| compound | space group | system | theory | remark | result |
|---|---|---|---|---|---|
| zinc blende Ge₀.₅Si₀.₅ | - | Ga substitutional on Si (GaSi), ordered approximant, net defect charge -1 e | DFT-HSE06 | - | isotropic on-site force constant of Ga 11.0 eV/Å² |
| amorphous TiO₂ with 4.1 OH/nm² | - | reaction C5H13O2Si* + H* → C3H8 + C2H6O2Si* at a full inhibitor layer of trimethoxy(propyl)silane (bound by Si(nPr)(OMe)3 + H* → SiC5H13O2* + CH4O; 2.0 per nm²), lateral cell area: 1.46 nm² | r2SCAN+rVV10 | this method missed its lab check on layers' densities and losses; a higher saddle may lie on the way; one patch of a glass that a learned potential made; other bonds change too | activation energy Ea 1.93 eV |
| HfO₂:(In,Ta) in the polar Pca2₁ phase, on 12.5% and 12.5% of cation sites respectively | - | no applied stress, Hf₂₄In₄Ta₄O₆₄ quasirandom supercell (one configuration), homogeneous reversal via polar-spacer layer interchange | r2SCAN+rVV10 | - | mean anion travel with respect to the cation sublattice 0.569 Å; effective charge of an anion over its travel -1.95 e |
| wurtzite GaN with Zn on 12.5% of the cation sites and compensating vacancies on 4.17% of the N sites | - | stress-free, Ga₄₂Zn₆N₄₆ SQS supercell, one configuration | r2SCAN+rVV10 | this method missed its lab check | ordinary component of the high-frequency dielectric tensor, E ⊥ c 5.79; ε∞ parallel to c 5.94 |
| combined attack of H₃PO₄ and H₃O⁺ on a Si(OH)₃-OSiH₃ cluster representing SiO₂ with Si–O bond rupture in aqueous medium | - | 3 additional explicit water molecules, 1 M preassociated etchant, associative pathway | r2SCAN-D4/SMD//B3LYP-D4 | this method missed its lab check | Gibbs energy change ΔG for forming the prereaction complex from the separated reactants at 25 °C 6.2 kJ mol⁻¹; free energy of TS1 with respect to the isolated reactants at 25 °C (Si–O formation with 2 H transfers) 56.0 kJ mol⁻¹; free energy of intermediate 1 (adduct) at 25 °C with respect to the separated reactants 44.8 kJ mol⁻¹; ΔG‡(TS2, H transfer) measured from the separated reactants at 25 °C 62.8 kJ mol⁻¹; G(INT2, adduct) − G(separated reactants) at 25 °C 57.5 kJ mol⁻¹; G_rel of the 3rd TS (Si–O bond scission with H transfer, T = 25 °C, zero at isolated reactants) 60.5 kJ mol⁻¹ |
| second intermediate in the aqueous oxidation of the Ge-Si bond of Ge(SiH3)(OH)2-SiH3 (a cluster model of SiGe) by H2O2 with HF | - | 3 further explicit waters, etchant at 1 mol/L, its parts already together, multistep oxidation; at this point: with the bond whole | B3LYP-D4/C-PCM | - | d(Ge–Si) for the bond to the leaving group 2.422 Å |
| NH₂/H-terminated Si(100)-(2×1) (one of each per dimer, all NH₂ on the same side of the dimer row) | - | band of the antisymmetric deformation of CH3 bonded to Si (6 modes per cell) at the reacting site after the step N-H* + SiMe3(NMe2) → N-SiMe3* + HNMe2, lateral cell size 1.2 nm² | r2SCAN+rVV10 | the product may have lower forms | harmonic freq. (intensity-weighted avg.) 1441 cm⁻¹; harmonic band position after H → D exchange 1041 cm⁻¹ |
| bare Ru(0001) | - | reaction MoO2Cl2 → MoO2Cl* + Cl* at a full inhibitor layer of 3-hexyne (bound by hexyne → C6H9* + ½ H2; 3.2 per nm²), less one molecule per cell,, 1.57 nm² cell | r2SCAN+rVV10 | not checked against measurements; the top may be a constrained point on the way into the layer | energy of the transition state with respect to the separated reactants -0.67 eV |
| amorphous indium gallium oxide with an atomic In:Ga ratio of 1:2 | - | O atom (bonded to 3 Ga; 3.65 Å from the defect) at an O vacancy (charge +2; the missing O was bonded to 1 In and 2 Ga; nearest metals Ga at 2.1 Å, In at 2.1 Å, Ga at 2.2 Å, Ga at 2.6 Å and Ga at 3.4 Å) | HSE06 on r2SCAN geometries | such values missed their lab check; a learned potential made the glass; includes a lasting rearrangement of the glass | ¹⁷O quadrupole coupling constant (C_Q) 5.93 MHz |
| nickel | Fm3̄m | O adatom on the (111) surface, unreconstructed vicinal (557) surface, close-packed A-type steps (square microfacet), terrace width 12.0 Å, one O per 7.3 Å of step length, O at a mid-terrace fcc hollow site, bound to 3 terrace Ni atoms | r2SCAN+rVV10 on rescaled PBEsol geometries | - | local magnetic moment on O 0.2 Bohr magnetons |
| α-quartz silicon(IV) oxide | P3₂21 | As substitutional on O (AsO), total magnetic moment 0 μB for q = +3 and 1 μB for q = +2 | DFT-HSE06 | it has rearranged away from the named sites; an unsure charge correction; a lower state was found; such barriers missed their lab check, and real ones can be far lower | classical barrier for hole capture at charge state +2 (configuration-coordinate diagram) 0.04 eV; Marcus-theory energy barrier to hole capture, initial charge +2 0.05 eV |
| single Ga atom on freestanding pristine monolayer ZrS₂ in the 1T phase | - | - | RPBE on r2SCAN+rVV10 geometries | the same calculation in r2SCAN+rVV10 missed its lab check | adsorption energy at the most stable site, relative to the isolated atom (positive = bound) 2.07 eV |
| surface reaction SiH₂I₂* → SiH₂I* + I* on the Si-terminated IrSi(011) surface (axes b < a < c) | - | - | optB88-vdW//rev-vdW-DF2 | the same calculation in rev-vdW-DF2 missed its lab check; it probably has a faster way to split; the saddle is mainly another motion than the bond's breaking; further bonds break past the saddle | activation barrier relative to the adsorbed reactant 0.23 eV; TS energy vs. gas-phase reactant -0.57 eV |
| fluorine-on-oxygen substitutional defect in InGaZnO₄ (amorphous, low density, 5.53 g/cm³) | - | mean over 5 sites with 1 In + 1 Ga + 1 Zn around the defect's anion, Fermi level at the conduction band minimum, against ½F2 and ½O2 | DFT-HSE06 | a learned potential made the glass; not checked against measurements | defect formation energy, q = +1 -0.49 eV |
| Ge-Si bond-breaking step in wet etching of SiGe (modeled by the Ge(SiH₃)₂(OH)-SiH₃ cluster) by liquid water | - | in neat water with 3 additional explicit waters, direct route without adduct formation | ωB97M-V/SMD//B3LYP-D4 | this method missed its lab check | Eel(reactant complex) − Eel(separated reactants) -33.6 kJ mol⁻¹; electronic energy of the transition state relative to the separated reactants (Ge-O forms, Ge-Si breaks and H transfer) 121.0 kJ/mol; electronic energy ΔE of the product complex referenced to the free reactants -35.6 kJ mol⁻¹ |
| orthorhombic Pca2_1 ZrO₂ with Y and Ga on 3.12% and 3.12% of the cation sites and compensating V_O on 1.56% of the O sites | - | stress-free, Zr₃₀YGaO₆₃ SQS supercell, one configuration | DFT-r2SCAN | not checked against measurements | BH 199 GPa; shear modulus G (VRH) 94 GPa |
| an adlayer of MeCp on Si-terminated HfSi(210) (axes b < c < a) | - | 1.07 nm² cell | rev-vdW-DF2 | - | electron work function at a surface coverage of 3.7 nm⁻² 3.90 eV; mean Bader charge per adsorbate at 3.7 per nm² -0.56 e |
| Ti2AlC | P63/mmc | H trapped at a vacancy of Al, H next to 3 Ti | DFT-r2SCAN | - | lowest of the three local vibrational mode energies of H (host atoms fixed) 122 meV; second-lowest of the three local vibrational mode energies of H (host atoms fixed) 139 meV; highest vibrational mode energy ħω of H (host atoms fixed) 139 meV |
| amorphous In-Ga-Zn oxide (In:Ga:Zn = 5:1:3) | - | O atom (bonded to 3 In and 1 Zn; 3.94 Å from the defect) at an O vacancy holding one H (charge +1; as H on metal; the missing O was bonded to 3 In and 1 Zn; nearest metals In at 2.0 Å, In at 2.2 Å, Zn at 2.2 Å, In at 2.7 Å and In at 3.5 Å) | HSE06 on r2SCAN geometries | such values missed their lab check; a learned potential made the glass | ¹⁷O quadrupole coupling constant (C_Q) 1.95 MHz |
| the reaction SiH2F2* → SiHF2* + H* on Si-terminated NiSi2(111) | - | - | rev-vdW-DF2 | not checked against measurements | ΔEr (each adsorbed species calculated separately) -0.63 eV |
| rock salt titanium(III) nitride | - | Re substitutional on Ti (ReTi) | DFT-PBEsol | not checked against measurements | lowest principal elastic dipole moment (positive sign: defect expands the lattice) 1.0 eV; intermediate principal elastic dipole component (sign convention: positive = expansive) 1.3 eV; maximum eigenvalue of the elastic dipole tensor Pij (positive = expansive) 1.3 eV |
| gas-phase dissociation tBuCOOH → CH3C(CH2)(CH3)C(O)OH + H | - | parent molecule: pivalic acid | r2SCAN-D4//ωB97X-D3(BJ) | not checked against measurements | energy required to break the bond at T = 0 K 4.10 eV |
| the intermediate in the aqueous cleavage of the Si-C bond of Si(CH3)2(OH)-CH3 (a cluster model of a low-k organosilicate) by water | - | 3 further explicit waters, in pure water, dissociative path; at this point: with the bond broken and nothing in its place | ωB97M-V/SMD//B3LYP-D4 | - | net atomic charge of the silicon centre from intrinsic atomic orbitals 1.68 e; IAO atomic charge on the departing C atom -0.69 e |
| gaseous CHF2CF2CH2F | - | name: 1,1,2,2,3-pentafluoropropane | binary-encounter-Bethe (BEB) theory on Hartree-Fock orbitals with an ωB97M-V threshold | not checked against measurements; its ionization threshold is unsure | total electron-impact ionization cross section at 200 eV 9.08 Å²; total electron-impact ionization cross section at 500 eV 6.04 Å²; total electron-impact ionization cross section at 1000 eV 3.86 Å² |